Compound; Case; Functional; Remark; ε_vert(0→-1) − E_VBM(a-La2O3) [eV]; Franck-Condon relaxation energy in charge state -1 after the vertical transition from 0 [eV]; ε_vert(-1→0) − E_VBM(a-La2O3) [eV]; Franck-Condon relaxation energy in charge state 0 after the vertical transition from -1 [eV]; Offset ΔQ of the potential energy minima in the configuration coordinate diagram, 0/-1 [amu^½ Å]
hydrogen interstitial close to the amorphous La2O3/amorphous SiO2 interface; z = 5.3 Å into a-La2O3 (z = 0 at interface 2), nearest bonded atoms 1 O at q = +1 and 3 La at q = -1; DFT-HSE06; "one site in one model; a metastable level; the H stays a proton, with its electrons on the stack's own atoms; not converged with the cell's size; this method missed its lab check; includes rebonding"; 4.80; 2.43; -0.21; 2.58; 10.1